DFT results

YLa3O6 (Ia-3) | DFT (r2SCAN) | high-frequency dielectric constant ε∞ 3.96 | ionic dielectric constant 12.4 | refractive index 1.99 | birefringence magnitude 0.000 | reflectivity below the band gap 0.110 | electronic part of the polarisability (αel) 20.8 Å³ per formula unit
Mo2CaO4 (Pmmn) | r²SCAN+U and HSE06 | high-frequency dielectric constant ε∞ 5.22 | ionic dielectric constant 5.25 | refractive index 2.28 | birefringence magnitude 0.585 | reflectivity below the band gap 0.153 | electronic part of the polarisability (αel) 13.1 Å³ per formula unit
NH4NaPO3F·H2O (Pc) | r²SCAN and r²SCAN+rVV10 | high-frequency dielectric constant ε∞ 2.19 | ionic dielectric constant 3.00 | refractive index 1.48 | birefringence magnitude 0.028 | reflectivity below the band gap 0.037 | electronic part of the polarisability (αel) 8.74 Å³ per formula unit
α-aluminum trifluoride (R-3c) | hybrid DFT (HSE06) | high-frequency dielectric constant ε∞ 1.91 | refractive index 1.38 | birefringence magnitude 0.002 | reflectivity below the band gap 0.026 | electronic part of the polarisability (αel) 2.38 Å³ per formula unit; vs experiment: refractive index 1.38 (at 589 nm)